Calculated properties

## hexagonal BaSnSi3O9 [P-6c2, no. 188], Al-on-Sn substitution
r²SCAN with HSE06 band edges results
remark: further charges may be stable
FWHM at 300 K of the luminescence from electron capture by a centre of charge 0: 0.81 eV

## rhombohedral Ag2Ta4O11 [R-3c, no. 167], N-on-O substitution, 36f (0.03, 0.28, 0.53)
r²SCAN with HSE06 band edges results
FWHM at 300 K of the luminescence from electron capture by a centre of charge 0: 0.60 eV

## monoclinic Bi10Mo3O24 [C2, no. 5], Sn-on-Bi substitution, crystallographic site 4c, frac. coords. [0.24, 0.48, 0.81]
r²SCAN with HSE06 band edges results
FWHM at 300 K of the luminescence from electron capture by a centre of charge 0: 0.63 eV

## monoclinic ordered CaHf0.5Zr0.5O3 [P2_1/c, no. 14], Al-on-Hf substitution
r²SCAN with HSE06 band edges results
remark: further charges may be stable
FWHM at 300 K of the luminescence from electron capture by a centre of charge 0: 0.73 eV

## ZrO2 [Pca21], interstitial Mg
r²SCAN with HSE06 band edges results
remark: further charges may be stable
FWHM at 300 K of the luminescence from hole capture by a centre of charge +1: 0.66 eV

## monoclinic Tb3ONSe2 [C2/m, no. 12], vanadium-on-Tb substitution, 4i position, fractional coordinates 0.39, 0, 0.06
r²SCAN with HSE06 band edges results
remark: further charges may be stable
FWHM at 300 K of the luminescence from electron capture by a centre of charge +2: 0.61 eV

## β-Sr2SiO4, Li-on-Sr substitution, Wyck. 4e, frac. coords [0.31, 0.16, 0.08]
HSE results
remark: further charges may be stable
FWHM at 300 K of the luminescence from electron capture by a centre of charge 0: 0.80 eV

## rhombohedral CdInAsS [R3m, no. 160], Ni-on-In substitution
r²SCAN+rVV10 with HSE06 band edges results
FWHM at 300 K of the luminescence from electron capture by a centre of charge 0: 0.24 eV

## Ca2BiF [P21/c], Sn on Bi's site
r²SCAN+rVV10 with HSE06 band edges results
remark: further charges may be stable
FWHM at 300 K of the luminescence from electron capture by a centre of charge 0: 0.35 eV

## 15R-SiC [R3m, no. 160], Si-on-C antisite, 3a site at (0, 0, 0.05)
r²SCAN with HSE06 band edges results
FWHM at 300 K of the luminescence from electron capture by a centre of charge +1: 0.37 eV

## cubic Sr2NF [Fd-3m, no. 227], C-on-N substitution
r²SCAN with HSE06 band edges results
remark: further charges may be stable
FWHM at 300 K of the luminescence from hole capture by a centre of charge -1: 0.49 eV

## trigonal ordered Ga0.5Al0.5N [P3m1, no. 156], N-on-Ga antisite
r²SCAN with HSE06 band edges results
FWHM at 300 K of the luminescence from electron capture by a centre of charge +1: 0.56 eV

## orthorhombic AgBiSCl2 [Cmcm, no. 63], Ni-on-Bi substitution
r²SCAN with HSE06 band edges results
FWHM at 300 K of the luminescence from hole capture by a centre of charge -2: 0.40 eV

## Mg4Te3S [Pmn21], N on S's site
r²SCAN+rVV10 with HSE06 band edges results
remark: further charges may be stable
FWHM at 300 K of the luminescence from electron capture by a centre of charge 0: 0.51 eV

## rhombohedral LaAlO3 [R-3c, no. 167], Zr-on-La substitution
HSE results
FWHM at 300 K of the luminescence from hole capture by a centre of charge 0: 0.70 eV

## orthorhombic ScVO4 [Cmcm, no. 63], Mo-on-vanadium substitution
r²SCAN with HSE06 band edges results
remark: further charges may be stable
FWHM at 300 K of the luminescence from hole capture by a centre of charge 0: 0.74 eV

## hexagonal Y2O2S [P-3m1, no. 164], native Y interstitial
r²SCAN with HSE06 band edges results
FWHM at 300 K of the luminescence from hole capture by a centre of charge +2: 0.46 eV

## rhombohedral Sr7Zr(BO3)6 [R-3, no. 148], Li-on-Sr substitution, 18f (0.04, 0.46, 0.32)
r²SCAN with HSE06 band edges results
remark: further charges may be stable
FWHM at 300 K of the luminescence from electron capture by a centre of charge 0: 0.83 eV

## Dy2O3 [Ia-3], B on O's site
r²SCAN with HSE06 band edges results
remark: further charges may be stable
FWHM at 300 K of the luminescence from hole capture by a centre of charge +2: 0.58 eV

## rhombohedral MgAl2Se4 [R-3m, no. 166], native Al interstitial
r²SCAN+rVV10 with HSE06 band edges results
remark: further charges may be stable
FWHM at 300 K of the luminescence from electron capture by a centre of charge +2: 0.47 eV

## monoclinic La5O2NS4 [C2/m, no. 12], vacancy on the N sublattice
r²SCAN with HSE06 band edges results
remark: further charges may be stable
FWHM at 300 K of the luminescence from electron capture by a centre of charge +3: 0.42 eV

## monoclinic Al7BN8 [Cm, no. 8], native Al interstitial
HSE results
FWHM at 300 K of the luminescence from electron capture by a centre of charge +3: 0.77 eV

## orthorhombic Mg2ZnSeS2 [Cmc2_1, no. 36], Ni-on-Mg substitution
r²SCAN with HSE06 band edges results
FWHM at 300 K of the luminescence from hole capture by a centre of charge -1: 0.31 eV

## CdGaON [Pca21], O vacancy
r²SCAN with HSE06 band edges results
remark: further charges may be stable
FWHM at 300 K of the luminescence from hole capture by a centre of charge 0: 0.36 eV

## trigonal BaSb2O6 [P-31m, no. 162], K-on-Ba substitution
r²SCAN with HSE06 band edges results
FWHM at 300 K of the luminescence from electron capture by a centre of charge 0: 0.69 eV

## Na4MgTeO6 [C2], Sb on Te's site
r²SCAN with HSE06 band edges results
remark: further charges may be stable
FWHM at 300 K of the luminescence from electron capture by a centre of charge 0: 0.76 eV

## α-Mg3As2, vacancy on the As sublattice, 8a site at (0, 0, 0)
r²SCAN with HSE06 band edges results
FWHM at 300 K of the luminescence from electron capture by a centre of charge +2: 0.38 eV

## orthorhombic ZnSiN2 [Pna2_1, no. 33], Zn-on-Si antisite
r²SCAN with HSE06 band edges results
remark: further charges may be stable
FWHM at 300 K of the luminescence from electron capture by a centre of charge -1: 0.42 eV

## orthorhombic YScO3 [Ibca, no. 73], vacancy on the Y sublattice, 8d site (0.25, 0.03, 0)
r²SCAN with HSE06 band edges results
remark: further charges may be stable
FWHM at 300 K of the luminescence from electron capture by a centre of charge -2: 0.68 eV

## monoclinic Ba6Sc2Al4O15 [P2/c, no. 13], vacancy on the O sublattice, 4g site at (0.32, 0.18, 0.69)
r²SCAN with HSE06 band edges results
remark: further charges may be stable
FWHM at 300 K of the luminescence from hole capture by a centre of charge 0: 0.64 eV

## hexagonal Sc2(SeO3)3 [P6_3/m, no. 176], S-on-O substitution, 12i position, fractional coordinates 0.17, 0.75, 0.58
r²SCAN with HSE06 band edges results
remark: further charges may be stable
FWHM at 300 K of the luminescence from electron capture by a centre of charge +2: 0.82 eV

## Na2BeB2O5 [C2/c], Si on B's site
r²SCAN with HSE06 band edges results
FWHM at 300 K of the luminescence from hole capture by a centre of charge -1: 0.99 eV